compound, symmetry, case, functional, remark, result
Pd2Sn3 (0001), No. 194, 13.0 Å film, hybrid DFT (HSE06), doubtful, electronic DOS in a window of about ±0.2 eV centered on the Fermi energy 0.371 states/eV per atom
Mg3Ag4Al, R-3m, "neutral Ag vacancy (14-fold site), 32-atom cell, from the pure elements", r2SCAN+D3(BJ)-ATM, -, formation energy E_f 0.84 eV
CaMnFeC2, No. 43, -, TM, -, computed electronic band gap 0.00 eV
BeHg3Te4, No. 215, "neutral Be vacancy, 32-atom cell", PBEsol+D3(BJ), -, computed widest gap in the density of states around EF 0.239 eV; computed energy separation between the highest filled and lowest empty states 0.000 eV
CaRhSi (100), No. 129, 10.2 Å film, DFT (r2SCAN), -, electronic DOS in a window of about ±0.2 eV centered on the Fermi energy 0.541 states/eV per atom
La3Ir2PtSn3, P-62m, -, DFT (PBEsol), -, lowest optical phonon frequency at Γ (imaginary shown as negative) 71.40 1/cm
titanium monosulphide (TiS), No. 194, "Bi-on-Ti substitution, 1 in 18", HISS, -, electronic DOS in a window of about ±0.4 eV centered on the Fermi energy 0.392 states/eV per atom
As2Se3, C2/m, "Ti substituting for As (6-fold site), 8.33% Ti", hybrid DFT (HSE06), "doubtful: a missing or small moment may come from starting with too little spin, or none", computed energy separation between the highest filled and lowest empty states 0.000 eV
VW8 (110), No. 139, 19.9 Å film, hybrid DFT (HSE06), -, computed electronic band gap 0.00 eV
V2Se, No. 129, "freestanding sheet, 1 layer", TM, -, work function φ 3.98 eV
CaTiN2, Pmmn, "(100) surface, 5.4 Å film", optB88-vdW, doubtful: it includes the strain energy of another functional's geometry, E_surf 1.52 J m⁻²
anhydrous magnesium sulfate (MgSO4), No. 82, "(100) face, 5.2 Å film", hybrid DFT (HSE06), -, VBM depth below vacuum 9.46 eV
CaPd4Ga2Al, No. 166, "neutral Ga vacancy, 32-atom cell", DFT (PBEsol), doubtful, electronic DOS in a window of about ±0.4 eV centered on the Fermi energy 0.411 states/eV per atom
Ta4Mo2C5, No. 5, -, r2SCAN+rVV10, -, electronic DOS in a window of about ±0.4 eV centered on the Fermi energy 0.372 states/eV per atom; Mo6C5–Ta6C5 mixing energy (C2/m endmembers as reference) -14.24 meV atom⁻¹
Rb2YScS4 (11-20), No. 164, 9.8 Å film, hybrid DFT (HSE06), -, E_surf 0.55 J m⁻²
RbGaBiH, No. 156, "neutral Ga vacancy, 36-atom cell, from the pure elements", hybrid DFT (HSE06), doubtful: it includes the strain energy of another functional's geometry, formation energy E_f 1.67 eV
In3Se2S2, C2/m, "(001) surface, 13.3 Å film", DFT (PBEsol), -, electronic DOS in a window of about ±0.2 eV centered on the Fermi energy 0.207 states/eV per atom
AgCu2I4, No. 82, "neutral Ag-on-Cu antisite defect (site 1 of 2), 35-atom cell", vdW-DF2, -, electronic DOS in a window of about ±0.4 eV centered on the Fermi energy 0.742 states/eV per atom
ilmenite nickel titanium trioxide, No. 148, "Fe-on-Ti substitution, 1 in 8", r2SCAN+rVV10, not the ground state, total spin magnetic moment of the cell 20 μB; largest local spin magnetic moment μ_spin 3.626 μB
Tl2ZrF6, No. 164, "Cd-on-Tl substitution, 1 in 6", DFT (PBEsol), -, total spin magnetic moment of the cell 1 μB; largest local spin magnetic moment μ_spin 0.266 μB
In3GeO6, No. 36, "neutral Ge-on-In antisite defect (5-fold site), 40-atom cell", BEEF-vdW, -, electronic DOS in a window of about ±0.4 eV centered on the Fermi energy 0.087 states/eV per atom
Hg2SiS4, No. 82, "Al-on-Hg substitution (site 2 of 2), 1 in 10", r2SCAN+D4, -, substitution energy E_sub -1.16 eV
InGa3N2Sb2, No. 8, -, DFT (PBEsol), -, electronic DOS in a window of about ±0.2 eV centered on the Fermi energy 0.150 states/eV per atom; Hill-averaged shear modulus GH 33.09 GPa; polycrystalline Young's modulus (Hill) 87.29 GPa; Poisson's ratio (Voigt–Reuss–Hill average) 0.319; longitudinal sound velocity vl (polycrystalline) 4.437 km/s; polycrystalline transverse sound velocity 2.287 km/s
LaRh2Zn3, No. 191, -, HISS, -, electronic DOS in a window of about ±0.4 eV centered on the Fermi energy 0.363 states/eV per atom